Calculated properties

We ran DFT-PBEsol on AgInS₂O₈ [C2/m] and found that its ΔH_f is -1.33 eV per atom. We ran DFT-HSE06 on Cu₃Ag₃Sn₂Sb₂ (copper silver tin antimonide) [Pm] and found that its ΔH_f is 0.08 eV per atom. When RhGa₄Al intermetallic [I4/mcm] is calculated with MS2 (remark: doubtful: it includes the strain energy of another functional's geometry), the ΔH_f is -0.39 eV per atom. We ran DFT-r2SCAN on Y₃Bi₂S (yttrium bismuth sulfide) [P-3m1] and found that its ΔH_f is -1.46 eV per atom. When SrInN (strontium indium nitride) [P4/nmm] is calculated with PET-MAD-S 1.6 (machine-learned potential), the ΔH_f is -0.64 eV per atom. When Ba₂MgAu intermetallic [R3m] is calculated with vdW-DF-C09 (remark: doubtful: it includes the strain energy of another functional's geometry), the ΔH_f is -0.30 eV per atom. When ZrAuGa intermetallic [P6₃mc] is calculated with optPBE-vdW (remark: doubtful: it includes the strain energy of another functional's geometry), the ΔH_f is -0.59 eV per atom. When Sn₂Si₄CGe₅ [R3] is calculated with r2SCAN+SOC, the ΔH_f is 0.24 eV per atom. We ran SevenNet-l3i5 (machine-learned potential) on NaMgCuF₆ (sodium magnesium copper fluoride) [P312] and found that its ΔH_f is -2.46 eV per atom. When Rh₅Al intermetallic [Cmmm] is calculated with BEEF-vdW (remark: doubtful: it includes the strain energy of another functional's geometry), the ΔH_f is -0.30 eV per atom. We ran MACE-MPA-0 (machine-learned potential) on LiCu2Si [Fm-3m] and found that its ΔH_f is -0.23 eV per atom. We ran DFT-PBEsol on CoNi₂ intermetallic [C2/c] and found that its ΔH_f is -0.01 eV per atom. We ran DFT-r2SCAN on In₅S₇ (indium sulfide) [C2/m] and found that its ΔH_f is -0.69 eV per atom. We ran DFT-HSE06 on Lu₂Ge₂O₇ [C2/m] and found that its ΔH_f is -2.70 eV per atom. We ran DFT (LDA) on CdHg4S2Se3 [Imm2] (remark: doubtful: it includes the strain energy of another functional's geometry) and found that its ΔH_f is -0.28 eV per atom. We ran DFT-PBEsol on Ba₂CuGa₃Ge₄ (barium copper gallium germanide) [P-4m2] and found that its ΔH_f is -0.41 eV per atom.